Calculated properties

amorphous mixed oxide of indium, gallium and zinc in the atomic proportions 1:4:1, Ga atom (bonded to 4 O; 2.86 Å from the defect) at interstitial H (charge -1; as H on metal; nearest metals Ga at 1.7 Å, Ga at 1.8 Å, Ga at 2.7 Å, Ga at 2.9 Å and Zn at 3.2 Å) by r²SCAN (remark: not checked against measurements; a learned potential made the glass; usually not the lowest form at this charge; without the cell's charged background, about 0.2 eV higher per unit of positive charge; with the core hole its sign may differ) => initial-state Ga 1s binding-energy shift (relative to its element's mean in the defect-free film) 0.03 eV, initial-state Ga 1s binding-energy shift (relative to the same atom without the defect) -0.07 eV
zinc-blende gallium(III) phosphide, nearest-neighbor Mg(Ga)–O(P) pair, charge -2, Cs symmetry, local vibrational mode: the highest of 4 by r²SCAN => isotope shift of the harmonic wavenumber (¹⁸O in place of ¹⁶O at the defect's O) -28.7 cm-1